{"formula": "zincite (ZnO)", "case": "Pd_Zn, charge -1, spin 1/2, about Cs symmetry, nucleus: Pd with 3 O at 2.10 to 2.31 Å, part of the defect and with the most spin", "xc": "PBEsol on HSE06 geometries", "remark": "transition-metal guests' couplings missed their lab check; the orbital term is left out, and may be large", "isotropic ¹⁰⁵Pd hyperfine coupling a [MHz]": -81.2, "axial ¹⁰⁵Pd hyperfine coupling b (A∥ = a + 2b) [MHz]": 30.9}